Simulation summary

compound	space group	theory	bulk modulus [GPa]
Ni2PtSi2	P4/mbm	DFT (r2SCAN)	211